DFT results

| Compound | Space group | Case | Theory | Remark | Result |
|---|---|---|---|---|---|
| V2MgS6 | C2/m | biaxially strained by -3% in the (001) plane | DFT-r2SCAN | - | volume 22 Å³ per atom |
| Al3AsSb2 | P3m1 | - | DFT-PBEsol | - | bulk modulus 58 GPa |
| Hf2TaMo3 | Cmm2 | - | PET-OMAD-S (machine-learned potential) | - | lowest optical phonon at the zone centre (negative if imaginary) 28.43 cm⁻¹ |
| Co2Yb | I41/amd | - | DFT-HSE06 | - | density of states within about 0.4 eV of the Fermi level 0.476 states/eV per atom; spin polarisation near the Fermi level -60.15 %; largest spin moment on one atom 1.792 μB |
| Ag2MgSiS3Se | Cm | - | DFT-HSE06 | without LO-TO splitting | highest zone-center phonon frequency 507 cm⁻¹ |
| SnCuRuTi | I-4m2 | in the unit cell of TiRuIrSn | DFT-PBEsol | - | mean distance to the nearest neighbour 2.728 Å; mean distance from the Cu site to its 12 nearest neighbours 2.808 Å |
| V2RbCsN4 | F-43m | - | rev-vdW-DF2 | - | volume 18 Å³ per atom |
| GaZn2Rh | P63/mmc | - | SOGGA | - | formation energy -0.3 eV per atom |